Simulation summary

Formula	Case	Method	Result
Co + Rb system (two neutral atoms in free space)	lowest of the calculated electronic states	scalar-relativistic r2SCAN	highest occupied molecular orbital (HOMO) energy at r = 2 Å -3.49 eV; highest occupied molecular orbital (HOMO) energy at r = 2.2 Å -3.40 eV; highest occupied molecular orbital (HOMO) energy at r = 2.4 Å -3.08 eV
As + Nb system (two neutral atoms in free space)	lowest of the calculated electronic states	scalar-relativistic r2SCAN	highest occupied molecular orbital (HOMO) energy at r = 0.3 Å -1.49 eV; highest occupied molecular orbital (HOMO) energy at r = 0.35 Å -3.85 eV; highest occupied molecular orbital (HOMO) energy at r = 0.4 Å -4.40 eV; highest occupied molecular orbital (HOMO) energy at r = 0.45 Å -4.07 eV; highest occupied molecular orbital (HOMO) energy at r = 0.5 Å -4.00 eV; highest occupied molecular orbital (HOMO) energy at r = 0.6 Å -5.25 eV
C + Os system (two neutral atoms in free space)	lowest of the calculated electronic states	scalar-relativistic r2SCAN	highest occupied molecular orbital (HOMO) energy at r = 0.5 Å -4.25 eV; highest occupied molecular orbital (HOMO) energy at r = 0.6 Å -4.28 eV; highest occupied molecular orbital (HOMO) energy at r = 0.7 Å -4.34 eV; highest occupied molecular orbital (HOMO) energy at r = 0.8 Å -4.00 eV; highest occupied molecular orbital (HOMO) energy at r = 0.9 Å -3.69 eV; highest occupied molecular orbital (HOMO) energy at r = 1 Å -3.46 eV
Fe + Re system (two neutral atoms in free space)	lowest of the calculated electronic states	scalar-relativistic r2SCAN	highest occupied molecular orbital (HOMO) energy at r = 1.3 Å -3.82 eV; highest occupied molecular orbital (HOMO) energy at r = 1.4 Å -3.88 eV; highest occupied molecular orbital (HOMO) energy at r = 1.5 Å -3.96 eV; highest occupied molecular orbital (HOMO) energy at r = 1.6 Å -4.03 eV; highest occupied molecular orbital (HOMO) energy at r = 1.8 Å -4.16 eV; highest occupied molecular orbital (HOMO) energy at r = 2 Å -4.67 eV
Li + Br system (two neutral atoms in free space)	lowest of the calculated electronic states	scalar-relativistic r2SCAN	highest occupied molecular orbital (HOMO) energy at r = 0.1 Å -2.53 eV; highest occupied molecular orbital (HOMO) energy at r = 0.125 Å -2.77 eV; highest occupied molecular orbital (HOMO) energy at r = 0.15 Å -2.77 eV; highest occupied molecular orbital (HOMO) energy at r = 0.2 Å -2.91 eV; highest occupied molecular orbital (HOMO) energy at r = 0.25 Å -2.99 eV; highest occupied molecular orbital (HOMO) energy at r = 0.3 Å -3.05 eV
Ca + Nb system (two neutral atoms in free space)	lowest of the calculated electronic states	scalar-relativistic r2SCAN	highest occupied molecular orbital (HOMO) energy at r = 0.6 Å -4.88 eV; highest occupied molecular orbital (HOMO) energy at r = 0.7 Å -4.48 eV; highest occupied molecular orbital (HOMO) energy at r = 0.8 Å -5.11 eV; highest occupied molecular orbital (HOMO) energy at r = 0.9 Å -4.42 eV; highest occupied molecular orbital (HOMO) energy at r = 1 Å -4.43 eV; highest occupied molecular orbital (HOMO) energy at r = 1.1 Å -4.39 eV
Ar + As system (two neutral atoms in free space)	lowest of the calculated electronic states	scalar-relativistic r2SCAN	highest occupied molecular orbital (HOMO) energy at r = 0.5 Å -3.33 eV; highest occupied molecular orbital (HOMO) energy at r = 0.6 Å -3.52 eV; highest occupied molecular orbital (HOMO) energy at r = 0.7 Å -3.19 eV; highest occupied molecular orbital (HOMO) energy at r = 0.8 Å -2.54 eV; highest occupied molecular orbital (HOMO) energy at r = 0.9 Å -2.94 eV; highest occupied molecular orbital (HOMO) energy at r = 1 Å -3.01 eV
Be + F system (two neutral atoms in free space)	lowest of the calculated electronic states	scalar-relativistic r2SCAN	highest occupied molecular orbital (HOMO) energy at r = 0.25 Å -3.43 eV; highest occupied molecular orbital (HOMO) energy at r = 0.3 Å -3.20 eV; highest occupied molecular orbital (HOMO) energy at r = 0.35 Å -3.06 eV; highest occupied molecular orbital (HOMO) energy at r = 0.4 Å -2.96 eV; highest occupied molecular orbital (HOMO) energy at r = 0.45 Å -2.56 eV; highest occupied molecular orbital (HOMO) energy at r = 0.5 Å -3.19 eV
an isolated pair of neutral Cl and Ar atoms	lowest electronic state found	scalar-relativistic r2SCAN	highest occupied molecular orbital (HOMO) energy at r = 1 Å -2.32 eV; highest occupied molecular orbital (HOMO) energy at r = 1.1 Å -2.29 eV; highest occupied molecular orbital (HOMO) energy at r = 1.2 Å -2.26 eV; highest occupied molecular orbital (HOMO) energy at r = 1.3 Å -2.24 eV; highest occupied molecular orbital (HOMO) energy at r = 1.4 Å -2.24 eV; highest occupied molecular orbital (HOMO) energy at r = 1.5 Å -2.01 eV
Cl + Co system (two neutral atoms in free space)	lowest of the calculated electronic states	scalar-relativistic r2SCAN	highest occupied molecular orbital (HOMO) energy at r = 1.8 Å -4.74 eV
S + Fe system (two neutral atoms in free space)	lowest of the calculated electronic states	scalar-relativistic r2SCAN	highest occupied molecular orbital (HOMO) energy at r = 0.5 Å -5.04 eV; highest occupied molecular orbital (HOMO) energy at r = 0.6 Å -5.73 eV; highest occupied molecular orbital (HOMO) energy at r = 0.7 Å -4.71 eV; highest occupied molecular orbital (HOMO) energy at r = 0.8 Å -5.35 eV; highest occupied molecular orbital (HOMO) energy at r = 0.9 Å -4.84 eV; highest occupied molecular orbital (HOMO) energy at r = 1 Å -4.46 eV
Ar + I system (two neutral atoms in free space)	lowest of the calculated electronic states	scalar-relativistic r2SCAN	highest occupied molecular orbital (HOMO) energy at r = 2 Å -3.94 eV; highest occupied molecular orbital (HOMO) energy at r = 2.2 Å -5.15 eV; highest occupied molecular orbital (HOMO) energy at r = 2.4 Å -6.15 eV; highest occupied molecular orbital (HOMO) energy at r = 2.6 Å -6.63 eV; highest occupied molecular orbital (HOMO) energy at r = 2.8 Å -6.73 eV; highest occupied molecular orbital (HOMO) energy at r = 3 Å -6.81 eV
Ge + Re system (two neutral atoms in free space)	lowest of the calculated electronic states	scalar-relativistic r2SCAN	highest occupied molecular orbital (HOMO) energy at r = 1.4 Å -4.06 eV; highest occupied molecular orbital (HOMO) energy at r = 1.5 Å -4.11 eV; highest occupied molecular orbital (HOMO) energy at r = 1.6 Å -4.41 eV; highest occupied molecular orbital (HOMO) energy at r = 1.8 Å -4.92 eV; highest occupied molecular orbital (HOMO) energy at r = 2 Å -5.22 eV; highest occupied molecular orbital (HOMO) energy at r = 2.2 Å -5.25 eV
S + Au system (two neutral atoms in free space)	lowest of the calculated electronic states	scalar-relativistic r2SCAN	highest occupied molecular orbital (HOMO) energy at r = 0.7 Å -3.05 eV; highest occupied molecular orbital (HOMO) energy at r = 0.8 Å -6.41 eV; highest occupied molecular orbital (HOMO) energy at r = 0.9 Å -6.35 eV; highest occupied molecular orbital (HOMO) energy at r = 1 Å -5.96 eV; highest occupied molecular orbital (HOMO) energy at r = 1.1 Å -5.57 eV; highest occupied molecular orbital (HOMO) energy at r = 1.2 Å -5.35 eV
H + Y system (two neutral atoms in free space)	lowest of the calculated electronic states	scalar-relativistic r2SCAN	highest occupied molecular orbital (HOMO) energy at r = 1.2 Å -3.80 eV; highest occupied molecular orbital (HOMO) energy at r = 1.3 Å -3.78 eV; highest occupied molecular orbital (HOMO) energy at r = 1.4 Å -3.78 eV; highest occupied molecular orbital (HOMO) energy at r = 1.5 Å -3.80 eV
an isolated pair of neutral As and Te atoms	lowest electronic state found	scalar-relativistic r2SCAN	highest occupied molecular orbital (HOMO) energy at r = 0.3 Å -2.80 eV; highest occupied molecular orbital (HOMO) energy at r = 0.35 Å -1.43 eV; highest occupied molecular orbital (HOMO) energy at r = 0.45 Å -2.61 eV; highest occupied molecular orbital (HOMO) energy at r = 0.5 Å -3.67 eV; highest occupied molecular orbital (HOMO) energy at r = 0.6 Å -2.92 eV; highest occupied molecular orbital (HOMO) energy at r = 0.7 Å -2.63 eV
Mo + Xe system (two neutral atoms in free space)	lowest of the calculated electronic states	scalar-relativistic r2SCAN	highest occupied molecular orbital (HOMO) energy at r = 0.35 Å -5.01 eV; highest occupied molecular orbital (HOMO) energy at r = 0.4 Å -3.73 eV; highest occupied molecular orbital (HOMO) energy at r = 0.45 Å -4.65 eV; highest occupied molecular orbital (HOMO) energy at r = 0.5 Å -3.74 eV; highest occupied molecular orbital (HOMO) energy at r = 0.6 Å -4.00 eV; highest occupied molecular orbital (HOMO) energy at r = 0.7 Å -2.91 eV
Si + Pb system (two neutral atoms in free space)	lowest of the calculated electronic states	scalar-relativistic r2SCAN	highest occupied molecular orbital (HOMO) energy at r = 0.6 Å -2.12 eV; highest occupied molecular orbital (HOMO) energy at r = 0.7 Å -3.58 eV; highest occupied molecular orbital (HOMO) energy at r = 0.8 Å -6.53 eV; highest occupied molecular orbital (HOMO) energy at r = 0.9 Å -7.62 eV; highest occupied molecular orbital (HOMO) energy at r = 1 Å -7.09 eV; highest occupied molecular orbital (HOMO) energy at r = 1.1 Å -6.78 eV
an isolated pair of neutral Nb and Hf atoms	lowest electronic state found	scalar-relativistic r2SCAN	highest occupied molecular orbital (HOMO) energy at r = 1.4 Å -3.33 eV; highest occupied molecular orbital (HOMO) energy at r = 1.5 Å -2.88 eV; highest occupied molecular orbital (HOMO) energy at r = 1.6 Å -2.60 eV; highest occupied molecular orbital (HOMO) energy at r = 1.8 Å -3.72 eV; highest occupied molecular orbital (HOMO) energy at r = 2 Å -3.49 eV; highest occupied molecular orbital (HOMO) energy at r = 2.2 Å -3.27 eV
an isolated pair of neutral S and Pt atoms	lowest electronic state found	scalar-relativistic r2SCAN	highest occupied molecular orbital (HOMO) energy at r = 0.3 Å -4.90 eV; highest occupied molecular orbital (HOMO) energy at r = 0.35 Å -6.66 eV; highest occupied molecular orbital (HOMO) energy at r = 0.4 Å -6.63 eV; highest occupied molecular orbital (HOMO) energy at r = 0.45 Å -6.82 eV; highest occupied molecular orbital (HOMO) energy at r = 0.5 Å -7.21 eV; highest occupied molecular orbital (HOMO) energy at r = 0.6 Å -7.33 eV
Rh + W system (two neutral atoms in free space)	lowest of the calculated electronic states	scalar-relativistic r2SCAN	highest occupied molecular orbital (HOMO) energy at r = 0.9 Å -4.19 eV; highest occupied molecular orbital (HOMO) energy at r = 1 Å -4.46 eV; highest occupied molecular orbital (HOMO) energy at r = 1.1 Å -4.08 eV; highest occupied molecular orbital (HOMO) energy at r = 1.2 Å -3.83 eV; highest occupied molecular orbital (HOMO) energy at r = 1.3 Å -3.85 eV; highest occupied molecular orbital (HOMO) energy at r = 1.4 Å -3.87 eV
B + Na system (two neutral atoms in free space)	lowest of the calculated electronic states	scalar-relativistic r2SCAN	highest occupied molecular orbital (HOMO) energy at r = 2 Å -3.44 eV; highest occupied molecular orbital (HOMO) energy at r = 2.2 Å -3.25 eV
an isolated pair of neutral He and B atoms	lowest electronic state found	scalar-relativistic r2SCAN	highest occupied molecular orbital (HOMO) energy at r = 0.25 Å -7.00 eV; highest occupied molecular orbital (HOMO) energy at r = 0.3 Å -6.58 eV; highest occupied molecular orbital (HOMO) energy at r = 0.35 Å -6.37 eV; highest occupied molecular orbital (HOMO) energy at r = 0.4 Å -6.21 eV; highest occupied molecular orbital (HOMO) energy at r = 0.45 Å -6.09 eV; highest occupied molecular orbital (HOMO) energy at r = 0.5 Å -5.98 eV
an isolated pair of neutral N and Tl atoms	lowest electronic state found	scalar-relativistic r2SCAN	highest occupied molecular orbital (HOMO) energy at r = 1.1 Å -6.29 eV; highest occupied molecular orbital (HOMO) energy at r = 1.2 Å -6.36 eV; highest occupied molecular orbital (HOMO) energy at r = 1.3 Å -6.36 eV; highest occupied molecular orbital (HOMO) energy at r = 1.4 Å -6.27 eV; highest occupied molecular orbital (HOMO) energy at r = 1.5 Å -6.13 eV; highest occupied molecular orbital (HOMO) energy at r = 1.6 Å -5.96 eV